Computed values

## reaction Al(N(CH3)2)I2* → AlI2* + N(CH3)2* on Al-terminated θ-CuAl2(001)
rev-vdW-DF2 results
remark: this method missed its lab check
energy barrier for the surface reaction from the adsorbed initial state: 0.89 eV
saddle-point energy with respect to the gaseous reactant: -1.53 eV

## the reaction Ru(C2H4)Cp(CO)2* → RuCp(CO)2* + C2H4* on Ru(0001)
optB88-vdW//rev-vdW-DF2 results
remark: the same calculation in rev-vdW-DF2 missed its lab check; the barrier may be far too high, as the path may not begin at the reactant's lowest pose
energy barrier for the surface reaction from the adsorbed initial state: 1.26 eV

## W–Cl bond scission of WCl* to W* + Cl* over W(110)
RPBE//rev-vdW-DF2 results
energy barrier for the surface reaction from the adsorbed initial state: 0.77 eV

## AlF2I(a) → AlF2(a) + I(a) on the Al-terminated (110) face of Al3Ta
rev-vdW-DF2 results
remark: this method missed its lab check
energy barrier for the surface reaction from the adsorbed initial state: 0.56 eV
saddle-point energy with respect to the gaseous reactant: -1.96 eV

## the reaction CCHCHCHC* → CCHCHCC* + H* on Al/Rh-terminated RhAl(110)
rev-vdW-DF2 results
remark: this method missed its lab check
energy barrier for the surface reaction from the adsorbed initial state: 1.76 eV

## elementary step CH3C(CH3)N* → CH3C(CH2)N* + H* at the Al/Ni-terminated (110) surface of NiAl
rev-vdW-DF2 results
remark: this method missed its lab check
energy barrier for the surface reaction from the adsorbed initial state: 1.03 eV

## AlH(Me-amd)* → AlH* + Me-amd* over Ir(111), Me-amd: N,N'-dimethylacetamidinate
r2SCAN+rVV10//rev-vdW-DF2 results
remark: the same calculation in rev-vdW-DF2 missed its lab check; a bond is so stretched that an adsorbate may be little more than its pieces
energy barrier for the surface reaction from the adsorbed initial state: 0.73 eV

## the reaction chain-C6* → CCCC* + C2* on Si-terminated PtSi(011) (axes b < a < c), chain-C6: a chain of bare carbon atoms
optB88-vdW//rev-vdW-DF2 results
remark: the same calculation in rev-vdW-DF2 missed its lab check
energy barrier for the surface reaction from the adsorbed initial state: 2.06 eV

## dissociation of CH3C(CH3)NH* into CH3C(CH3)N* and H* on Si-terminated hexagonal MoSi2(10-11)
rev-vdW-DF2 results
remark: this method missed its lab check
energy barrier for the surface reaction from the adsorbed initial state: 1.13 eV
saddle-point energy with respect to the gaseous reactant: -0.81 eV

## CH2C(CH2)N* → CH2CN* + CH2* on Si-terminated CoSi2(111)
optB88-vdW//rev-vdW-DF2 results
remark: the same calculation in rev-vdW-DF2 missed its lab check
energy barrier for the surface reaction from the adsorbed initial state: 1.82 eV

## surface decomposition of SiBrI3* to SiBrI2* + I* on the Si termination of tetragonal-phase WSi2(112)
optB88-vdW//rev-vdW-DF2 results
remark: the same calculation in rev-vdW-DF2 missed its lab check; an adsorbate has partly split
energy barrier for the surface reaction from the adsorbed initial state: 0.05 eV

## the reaction MoOCl4* → MoCl4* + O* on Mo(110) precovered with 8.0 Cl per nm², 1.12 nm² cell
optB88-vdW//rev-vdW-DF2 results
remark: the same calculation in rev-vdW-DF2 missed its lab check on clean surfaces' barriers; the layer rearranges into a higher form than its reference, and a lower one may exist; an adsorbed state may be short-lived
energy barrier for the surface reaction from the adsorbed initial state: 0.43 eV

## reaction Ta(N(CH3)2)2(NH2)* → Ta(N(CH3)2)2(NH)* + H* on N-terminated ε-TaN(10-11)
r2SCAN+rVV10//rev-vdW-DF2 results
remark: the same calculation in rev-vdW-DF2 missed its lab check
energy barrier for the surface reaction from the adsorbed initial state: 0.81 eV

## reaction Sc(cyclo[CCHCHCHCH])* → Sc* + cyclo[CCHCHCHCH]* on Al/Sc-terminated Al3Sc(111) precovered with 13.8 Al per nm², 1.16 nm² of surface per periodic cell
r2SCAN+rVV10//rev-vdW-DF2 results
remark: the same calculation in rev-vdW-DF2 missed its lab check on clean surfaces' barriers; the surface itself rearranges; DFT didn't follow the whole path
energy barrier for the surface reaction from the adsorbed initial state: 2.50 eV

## splitting of chemisorbed CH3Br into adsorbed CH3 and a bromine adatom on Si-terminated C54-type TiSi2(111)
RPBE//rev-vdW-DF2 results
remark: the reactant is unbound in this method, so this means little
energy barrier for the surface reaction from the adsorbed initial state: 0.76 eV

## the reaction SiBr2I* → SiBrI* + Br* on Si-terminated TaSi2(10-12)
RPBE//rev-vdW-DF2 results
energy barrier for the surface reaction from the adsorbed initial state: 0.28 eV

## surface reaction cyclo[CCH(O)CH2CH2CCHCHCH](a) → CCHCHCHCCH2CH2CHO(a) on the Rh(111) facet
optB88-vdW//rev-vdW-DF2 results
remark: the same calculation in rev-vdW-DF2 missed its lab check
energy barrier for the surface reaction from the adsorbed initial state: 0.78 eV

## elementary step SiBr2CH3(ad) → CH3(ad) + SiBr2(ad) on TiSi(210) terminated by Si atoms (axis order b < c < a)
rev-vdW-DF2 results
remark: this method missed its lab check
energy barrier for the surface reaction from the adsorbed initial state: 1.41 eV

## surface reaction Al(CH3CH(CH2)CH3)Cl(ads) → AlCl(ads) + CH3CH(CH2)CH3(ads) on Al-terminated γ-TiAl(110)
r2SCAN+rVV10//rev-vdW-DF2 results
remark: the same calculation in rev-vdW-DF2 missed its lab check; the slab's lower magnetic state isn't used; the top lies below the separated reactants or products
energy barrier for the surface reaction from the adsorbed initial state: 0.41 eV

## SiIN(C(CH3)(NCH3))(CH3)* → Me-amd* + SiI* on Ni-terminated δ-Ni2Si(100) (b < a < c), Me-amd: N,N'-dimethylacetamidinate
r2SCAN+rVV10//rev-vdW-DF2 results
remark: the same calculation in rev-vdW-DF2 missed its lab check; an adsorbate has partly split
energy barrier for the surface reaction from the adsorbed initial state: 0.76 eV

## SiClI3(a) → SiClI2(a) + I(a) on the Si-terminated (111) face of NiSi2
RPBE//rev-vdW-DF2 results
remark: the reactant is unbound in this method, so this means little
energy barrier for the surface reaction from the adsorbed initial state: 0.38 eV

## SiF4(a) → SiF3(a) + F(a) on the Si-terminated (10-12) face of NbSi2
rev-vdW-DF2 results
remark: this method missed its lab check
energy barrier for the surface reaction from the adsorbed initial state: 0.64 eV
saddle-point energy with respect to the gaseous reactant: 0.42 eV

## reaction Al(N(CH3)2)(EtCp)* → Al(EtCp)* + N(CH3)2* on Al-terminated RuAl(100)
optB88-vdW//rev-vdW-DF2 results
remark: the same calculation in rev-vdW-DF2 missed its lab check; the top lies below the separated reactants or products
energy barrier for the surface reaction from the adsorbed initial state: 0.91 eV

## the reaction SiH2Cl2* → SiHCl2* + H* on Si-terminated MnP-type RhSi(011) (axes b < a < c)
r2SCAN+rVV10//rev-vdW-DF2 results
remark: the same calculation in rev-vdW-DF2 missed its lab check; the top lies below the separated reactants or products
energy barrier for the surface reaction from the adsorbed initial state: -0.02 eV
saddle-point energy with respect to the gaseous reactant: -0.54 eV